{"formula": "[Ru(HO2)(H2O)5]²⁺ in aqueous solution", "case": "octahedral, doublet, ligand bound by 1 O, protonated at O; ligand, in any protonation state: peroxide", "xc": "ωB97M-V/SMD//B3LYP-D4 with no outer waters", "net atomic charge of ruthenium from intrinsic atomic orbitals [e]": 1.35, "IAO-derived net charge of bound HO2 [e]": -0.39, "⟨q_IAO⟩ of the H₂O ligands [e]": 0.21, "max q_IAO(H) [e]": 0.451, "unpaired spin population on the Ru atom": 0.81}